Q: What does PET-OMAD-S (machine-learned potential) give for BaSrMo2O8 in Pm (+1.6% biaxial strain in the (100) plane)?
A: The strain energy is 1.132 meV per atom and the average of the two in-plane principal stresses (tension taken as positive) is 0.694 GPa.

Task: estimate the HSE result for HfMoN2 in Pnnm.
Answer: theoretical energy band gap 0.00 eV

Q: What does DFT-LDA give for orthorhombic YSeI in Pmmn ((001) in-plane biaxial strain of -1%)?
A: The strain energy is 1.791 meV per atom and the average of the two in-plane principal stresses (tension taken as positive) is -0.879 GPa.

Task: estimate the r²SCAN result for tetragonal LiCu2SbS4 in I-42m (remark: without LO-TO splitting).
Answer: maximum zone-center phonon frequency (no LO-TO splitting) 387 cm⁻¹

Task: estimate the GGA-PBEsol result for cubic TaNb2Ru in F-43m.
Answer: resistivity ρ at 300 K 9.1 uOhm cm

Task: estimate the PET-OMAD-S (machine-learned potential) result for MgHgPb2P4 in I-4 (remark: without LO-TO splitting).
Answer: maximum zone-center phonon frequency (no LO-TO splitting) 349 cm⁻¹

Task: estimate the PBEsol+D3(BJ) result for monoclinic ordered InGaTe2.5Se0.5 in Cm (remark: doubtful: it includes the strain energy of another functional's geometry).
Answer: formation energy -0.24 eV/atom

Q: What does MACE-MPA-0 (machine-learned potential) give for HfNbCGa in P63mc?
A: The lowest zone-center optical phonon frequency (negative if imaginary) is 62.30 cm⁻¹.

Task: estimate the GGA-PBEsol result for Zr2NbTaN4 in Pmm2.
Answer: lowest zone-center optical phonon frequency (negative if imaginary) 127.1 cm⁻¹, λ_ep 0.551 and electronic MFP λ_e (T = 300 K) 4.948 nm

Task: estimate the PET-OMat-S (machine-learned potential) result for tetragonal TiIrRuAl6 in P4mm.
Answer: lowest zone-center optical phonon frequency (negative if imaginary) 88.29 cm⁻¹

Q: What does mBJ give for trigonal InAl2P2As in P3m1?
A: The average electron effective mass is 0.39 m_0.

Q: What does MS-PBEl give for orthorhombic Nb3PtN in Pmmm (remark: doubtful: it includes the strain energy of another functional's geometry)?
A: The formation energy is -0.64 eV/atom.